DFT results

r²SCAN+rVV10 run on orthorhombic antipolar Hf0.5Zr0.5O2 (space group No. 61, Pbca) containing magnesium on 6.25% and tungsten on 6.25% of its cation sites, relaxed lattice parameters and positions (zero stress), one Hf14Zr14Mg2W2O64 SQS, no configurational averaging finished: Mg effective coordination number = 6.4, d_mean(Mg), bond length = 2.166 Å, Hf effective coordination number = 6.8, d_mean(Hf), bond length = 2.130 Å, Zr effective coordination number = 6.7, d_mean(Zr), bond length = 2.141 Å
LC-ωPBE-D3(BJ)/SMD//B3LYP-D4 run on Cd–Se bond oxidation in Cd(OH)(H2O)2-SeH (CdSe cluster model) by aqueous H2O2, with 3 extra water molecules treated explicitly, 1 mol L⁻¹ etchant, oxidation via a multistep mechanism (remark: this method missed its lab check; includes the metal's uptake of water; the metal may hold too few waters) finished: Gibbs free energy of the reactant complex relative to the separated reactants at 25 °C = -3.7 kJ mol⁻¹, G(TS1) − ΣG(isolated reactants) at 25 °C (Cd–O bond formation and 2 H transfers) = 11.8 kJ mol⁻¹, Gibbs free energy of the intermediate (bond intact, new non-water ligand on the metal) relative to the separated reactants at 25 °C = 1.4 kJ mol⁻¹, ΔG(isolated reactants → TS2) at 25 °C (Se-O formation, Cd-Se and O-O cleavage and H transfer in TS2) = 137.0 kJ mol⁻¹, ΔG of the product complex vs. separated reactants (25 °C) = -137.9 kJ mol⁻¹
r²SCAN+rVV10 run on isolated slab with 12 metal-atom layers built from bulk P42/nmc Hf0.5Zr0.5O2 in the (110) orientation, Miller indices referred to a 3.6 × 3.6 × 5.2 Å cell, alternating Hf and Zr planes, clean surface (remark: not checked against measurements; it may have no barrier to the lower form; only metastable) finished: ⟨d_bond⟩ in cation layer 1 from the surface (both faces averaged) = 2.057 Å, ⟨d_bond⟩ in cation layer 2 from the surface (both faces averaged) = 2.119 Å, ⟨d_bond⟩ in cation layer 3 from the surface (both faces averaged) = 2.135 Å, ⟨d_bond⟩ in cation layer 4 from the surface (both faces averaged) = 2.145 Å, ⟨d_bond⟩ in cation layer 5 from the surface (both faces averaged) = 2.157 Å, ⟨d_bond⟩ in cation layer 6 from the surface (both faces averaged) = 2.146 Å
r²SCAN + Kubo-Greenwood on PBEsol geometries run on amorphous Ti54Si36O10, melt-quenched, atoms at rest (remark: this method missed its lab check on glasses; a learned potential made the glass) finished: electrical resistivity in the T → 0 limit = 214 μΩ cm
r²SCAN+rVV10 run on a-SiO2 terminated by OH at an areal density of 4.1 nm⁻², band of the Si-O stretch of OH bonded to Si (mixed with the bend of OH bonded to Si; motion of the slab's own bonds; the 2nd highest in wavenumber of 3 such; one mode per cell) at the reacting site after the step O-H* + SiMe3Cl → O-SiMe3* + HCl, 1.5 nm² supercell (remark: not checked against measurements; one small patch, and a learned potential made the glass; the product may have lower forms) finished: out-of-plane IR intensity per cell = 130 km/mol
HSE06 on r²SCAN+rVV10 geometries run on zinc blende AlN with Be on 4.17% of the cation sites and Ge on 4.17% of the cation sites, stress-free, one quasi-random Al44Be2Ge2N48 cell (remark: not checked against measurements) finished: E_VBM − E_VBM(wurtzite), aligned at the anions = 0.19 eV, ΔCBM vs. wurtzite, anion alignment = -1.12 eV
DFT (r2SCAN) run on SnS-type SnSiSSe monolayer with Si and S on top and Sn and Se on the bottom, relaxed from a polar initial structure (remark: not checked against measurements; another form is lower than the polar one) finished: E_v vs. top-surface vacuum level = -5.703 eV, conduction band edge with respect to the vacuum level above the slab = -4.715 eV
RPBE-D3//r²SCAN+rVV10 run on pyridine adsorbed on fluorinated bixbyite Y2O3(111), with 9.3 F per nm², non-dissociative adsorption, θ = 0.52 nm⁻² (remark: not checked against measurements; one of several forms of this termination) finished: binding energy to the surface (negative if bound) = -0.93 eV
LAK on r²SCAN geometries run on amorphous In-Ga mixed oxide with a molar In-to-Ga ratio of 2:1, O atom (bonded to 3 In and 1 Ga; 2.53 Å from the defect) at an O vacancy holding one H (charge +1; as H on metal; the missing O was bonded to 4 In; nearest metals In at 2.0 Å, In at 2.3 Å, In at 2.4 Å, In at 2.5 Å and In at 3.3 Å) (remark: such values missed their lab check; a learned potential made the glass; includes a lasting rearrangement of the glass) finished: electric quadrupole coupling constant C_Q of the O-17 nucleus = -2.21 MHz
r²SCAN with half a core hole run on amorphous Ga-Zn oxide (Ga:Zn = 1:5), O atom (of a hydroxyl; neighbours Zn at 1.94 Å (which has 4 O), Zn at 2.08 Å (4 O), Zn at 2.12 Å (4 O); H at 0.967 Å; 0.97 Å from the defect) at interstitial H (charge +1; as a hydroxyl; nearest metals Zn at 2.4 Å, Zn at 2.6 Å, Zn at 2.6 Å, Zn at 2.6 Å and Zn at 2.7 Å) (remark: such values missed their lab check; a learned potential made the glass) finished: O K-edge absorption onset shift relative to the same atom without the defect = 2.11 eV, O K-edge absorption centroid shift relative to the same atom without the defect = 1.27 eV
PBE0-D3(BJ)/SMD//B3LYP-D4 run on aqueous cleavage of the Si-O bond of Si(CH3)2-O in the ring Si(CH3)2O(SiH2O)3 (a cluster model of a low-k organosilicate) by water, 3 additional explicit water molecules, pure water, direct pathway without an adduct (remark: this method missed its lab check) finished: Gibbs free energy of the reactant complex relative to the separated reactants at 25 °C = 22.3 kJ mol⁻¹, ΔG_TS vs. isolated reactants (Si–O formation + Si–O scission + 4 H transfers, T = 25 °C) = 128.4 kJ mol⁻¹, ΔG of the product complex vs. separated reactants (25 °C) = 26.0 kJ mol⁻¹
hybrid DFT (HSE06) run on GaN, Mg_Ga-Cd_Ga complex, charge 0, spin 1, about Cs symmetry, nucleus: Ga with 4 N at 1.90 to 1.95 Å, 3.98 Å from the atom with the most spin, mean of 2 alike (remark: the isotropic part lacks core polarization) finished: ⁶⁹Ga principal hyperfine coupling constant (smallest in magnitude) = -44.1 MHz, intermediate-magnitude principal value of the ⁶⁹Ga hyperfine tensor = -47.3 MHz, largest-magnitude principal value of the ⁶⁹Ga hyperfine tensor = -47.7 MHz
DFT-PBEsol run on polar orthorhombic (Pca21) Hf0.5Zr0.5O2 with La on 6.25% of the cation sites and W on 3.12% of the cation sites, stress-free, one quasi-random Zr15Hf14La2WO64 cell, uniform polarization reversal with the polar and spacer layers swapping roles (remark: not checked against measurements) finished: energy barrier for polarization reversal = 35.6 meV per formula unit, E_reversed − E_initial (dopants fixed in place) = 1.9 meV per formula unit, spontaneous polarisation along c, taken as half the switched charge = 51.9 μC/cm2
r²SCAN+rVV10 run on TiN(111), with a full layer of NH in the places of the next N, O atom (in CO2; bonded to C, and to 3 Ti of the surface) of reacted CO2 (turned into CHNO2 (with NH from the slab, on Ti)), coverage 1.08 per nm² (remark: an idealized termination; other products may be lower) finished: bond length d(O-C) = 1.48 Å, O–Ti bond length to the surface = 2.13 Å, vertical distance above the highest heavy atom of the adsorbate-free surface = 0.0 Å
r²SCAN molecular dynamics run on BN, N primary knock-on atom (PKA), hexagonal BN structure, bonded to 3 B, 192-atom cell at 0 K, at r2SCAN+rVV10's lattice, kicked about 3° off [-1010], 3° from pointing at a bonded neighbour, on a line that passes 0.1 Å from the B atom 1.4 Å ahead, one trajectory after a recoil of 88.7 eV finished: final N_vac(B) = 0.00, final N_vac(N) = 1, final count of defect atoms (interstitials + shifted atoms + antisites) = 2, number of atoms that replaced another atom of the same element = 1, final distance of the primary recoil atom from its original lattice site = 0.0 Å
transition-state theory on PBEsol with r²SCAN+rVV10's prefactor run on single Y adatom on uncoated AlN(10-10) (remark: the same calculation in r2SCAN+rVV10 missed its lab check on barriers) finished: per-path rate constant for hopping in the lowest-barrier direction at 25 °C = 0.059 s⁻¹, per-path rate constant for hopping in the lowest-barrier direction at 100 °C = 38 s⁻¹, per-path rate constant for hopping in the lowest-barrier direction at 250 °C = 62000 s⁻¹, per-path rate constant for hopping in the lowest-barrier direction at 400 °C = 3.7e+06 s⁻¹
DFT (r2SCAN) run on Ge (Fd-3m, #227), mode I cleavage on (100), cleaved between atomic layers spaced 1.42 Å apart finished: traction at a rigid opening displacement of 1.4 Å = 13.4 GPa, traction at a rigid opening displacement of 1.9 Å = 6.80 GPa, traction at a rigid opening displacement of 2.6 Å = 2.52 GPa, traction at a rigid opening displacement of 3.6 Å = 0.58 GPa
RPBE//rev-vdW-DF2 run on reaction Ir(EtCp)(chd)* → Ir(cyclo[CH2CHCHCHCHCH])(EtCp)* + H* on Ir(111) precovered with 5.0 O per nm², 1.61 nm² cell, chd: 1,3-cyclohexadiene (remark: an adsorbed state may be short-lived; the reactant is unbound in this method, so this means little) finished: forward barrier E_a,fwd, referenced to the adsorbed reactant = 0.43 eV
HSE06 (partly with r²SCAN force constants) + T-matrix run on cubic diamond (C), point defect Fe_i, charge state +2 (remark: not checked against measurements; from a small supercell, whose images affect the defect strongly) finished: lowest frequency of resonant phonon scattering, identified from phase shifts, sharp or broad = 4.7 THz
TASK on r²SCAN+rVV10 geometries run on a shorted capacitor of polar (Pca21) Hf0.5Zr0.5O2 (001) between W(110) electrodes, 8 cation planes thick, ordered alloy, bcc W strained to fit the film, abrupt single-domain model, polarization counted from cubic fluorite, with W in place of all the outermost cations and 1 O added for each outermost cation at its top interface, polarized toward the top interface (remark: not checked against measurements) finished: out-of-plane electric field in the film (negative when opposite to the polarization) = 0.5 MV/cm
RPBE on rescaled r²SCAN geometries run on NiSi (Pnma, #62), Pt_Ni-H_i pair, MnP structure, 96-atom host supercell (remark: not checked against measurements; only an order of magnitude, with no vibrational entropy) finished: base-10 logarithm of the mass-action constant for pair formation at 100 °C (dilute solution, concentrations per host atom) = 0.9, base-10 logarithm of the mass-action constant for pair formation at 400 °C (dilute solution, concentrations per host atom) = 0.9
hybrid DFT (HSE06) run on Si, Te_Si-C_Si complex, charge +1, spin 1/2, about C3v symmetry, nucleus: Si with 4 Si at 2.36 Å, 9.24 Å from the atom with the most spin, mean of 3 alike (remark: sensitive to the k-mesh; the isotropic part lacks core polarization) finished: A_iso(²⁹Si) = -4.56 MHz, anisotropic part b of the silicon-29 hyperfine interaction (where A∥ = a + 2b) = -0.26 MHz
optB88-vdW//rev-vdW-DF2 run on NH-precovered Ru(0001) (7.5 NH per nm²) with adsorbed Ru(CH2CHCHCH2)(CO)3, 1.59 nm² surface supercell (remark: the same calculation in rev-vdW-DF2 missed its lab check on clean surfaces; a ligand is bound by another atom than usual; the layer has a lower arrangement that the search missed) finished: ΔE_ads (negative for stable adsorption) = -2.68 eV
DFT (r2SCAN) run on B in place of Si at the coincidence heterointerface of tetragonal MoSi2(110) and pure Ru(0001), replacing silicon 1.1 Å away from the interface, one solute atom every 1.24 nm², ruthenium strained 1.6% and 1.3% to fit a 7:19 ratio of surface cells at 4.2° rotation (remark: not checked against measurements; an idealized interface, with no sites tried inside the Ru) finished: segregation energy from substitutional solution in the MoSi2 bulk (negative when the solute is bound) = -0.10 eV